W (Im-3m), Ta on W's site at the 1/2⟨111⟩ edge dislocation, Burgers vector 1/2⟨111⟩, line along ⟨112⟩, glide plane (110), one defect per 7.7 Å of line by PBEsol => distance from Ta to its nearest atom (at the core) 2.72 Å, Löwdin charge of Ta (at the core) 0.13 e, distance of its best site from the core's centre 1.7 Å, excess Voronoi volume of its best site in the clean core 16.7 %
gas-phase reaction e + ReO2H → Re(O)H + O⁺ + 2e by CCSD(T)//ωB97X-D3(BJ) (remark: not checked against measurements; a ground state's spin is unsure) => thermochemical threshold energy at 0 K 20.27 eV
Si(100)(2×1) with 0.5 ML OH and 0.5 ML H paired on each dimer, with OH confined to one side of the row, C atom (in C3H9Si; bonded to 3 H and Si; one of 3 alike) of the adsorbed product of the step O-H* + SiMe3(NMe2) → O-SiMe3* + HNMe2, coverage = 0.85/nm2 by r2SCAN+rVV10 (remark: the product may have lower forms) => bond length C-H 1.09 Å, bond length C-Si 1.86 Å, height above the adsorbate-free surface's top heavy atom 2.0 Å
Co(CO)2(NO)* dissociation into Co(CO)(NO)* and CO* on Co(0001) by rev-vdW-DF2 (remark: this method missed its lab check) => activation barrier from the adsorbed reactant 0.28 eV
gaseous Y(MeCp), name: (methylcyclopentadienyl)yttrium by ωB97M-V//ωB97X-D3(BJ) (remark: a ground state's spin is unsure) => ground-state spin multiplicity 1
gaseous Hf(NHMe)(OMe)3, name: trimethoxo(methylamido)hafnium by ωB97X-D3(BJ) => Hf-N distance 2.047 Å, Hf-O distance (center to ligand) 1.931 Å, smallest N-Hf-O angle 106 degrees, largest N-Hf-O angle 109 degrees, smallest O-Hf-O angle 108 degrees, largest O-Hf-O angle 113 degrees
SiH4 adsorption on Ru/Si-terminated CsCl-type RuSi(110) by RPBE//rev-vdW-DF2 (remark: the same calculation in rev-vdW-DF2 missed its lab check; some starts fell apart, so it may be short-lived) => adsorption energy (negative if bound) -0.94 eV
Ru (0001), bare, reaction HfCp2Cl2 → C10H9Cl2Hf* + H* (by C-H scission; HfCp2Cl2 = dichlorobis(cyclopentadienyl)hafnium) at a full inhibitor layer of butanethiol (bound by BuSH → C4H9S* + ½ H2; 5.7 per nm²), 1.57 nm² periodic slab, gas held at 10 Pa by transition-state theory on r2SCAN+rVV10 (remark: not checked against measurements; a surface atom is drawn up, over an unknown barrier; from a constrained structure, not a true saddle; the final products' energy is unknown; the inhibitors move aside, over an unknown barrier; with estimated vibrations) => log10 of the net rate per site in s⁻¹, ignoring competing reactions (150 °C) -76.2, log10 of the net rate per site in s⁻¹, ignoring competing reactions (250 °C) -62.0, log10 of the net rate per site in s⁻¹, ignoring competing reactions (350 °C) -52.3
α-AlF3(01-12) with one extra AlF3 formula unit, ligand transfer F* + SiCl4 → Cl* + SiFCl3, which hands Cl to the added Al atom (originally bonded to 5 F; already with 2 Cl in place of as many F), 1.92 nm² supercell by r2SCAN+rVV10 (remark: this method missed its lab check on barriers; a higher saddle may lie on the way; other bonds change too; the barrier may be largely the molecule's release from another site) => reverse barrier (from the adsorbed products) 0.81 eV
substrate-free film of 8 cation planes cut parallel to (100) from a halite-type MgO crystal (Fm-3m), 4 adsorbed HF per face in a 2×2 cell (35 Å²) by one-shot HSE06 on r2SCAN+rVV10 orbitals and geometries (remark: this method missed its lab check; it may have no barrier to the lower form; sensitive to the arrangement of H; only metastable; the k-mesh can miss a band edge) => ionisation energy (from the bulk band edge, face with the higher vacuum level) 9.50 eV, ionisation energy (from the bulk band edge, face with the lower vacuum level) 7.13 eV
AlN, layered hexagonal, buckling suppressed by constraint, cation-site dopants Zn (12.5%) and Si (12.5%), 0 GPa, Al36Zn6Si6N48 quasirandom supercell, single configuration by r2SCAN+rVV10 => mean Bader charge of Al 2.53 e, mean Bader charge of Si 3.16 e, mean Bader charge of Zn 1.16 e, mean Bader charge of N -2.43 e
SiO2 (amorphous, OH coverage 4.1 nm⁻²), reaction O-H* + InMe3 → O-InMe2* + CH4 (first ligand exchange), cell area 1.45 nm² by RPBE//r2SCAN+rVV10 (remark: not checked against measurements; one patch of a glass that a learned potential made) => adsorption energy before reaction (negative if bound) 0.01 eV, reaction energy (from the separated reactants to the separated products) -1.32 eV, reaction energy (from the separated reactants to the adsorbed products, before desorption) -1.29 eV, desorption energy of the gaseous product -0.02 eV